DFT results

## MgBeSn2As4 (I-4), Al atom occupying a Mg lattice site (Al_{Mg}), growth conditions giving the lowest defect formation energy
r2SCAN+rVV10 with HSE06 band edges results
E_form (EF at midgap): 0.01 eV

## holmium arsenate (I4_1/amd), O self-interstitial (O_{i}), growth conditions giving the lowest defect formation energy
r2SCAN with HSE06 band edges results
E_form (EF at midgap): 3.28 eV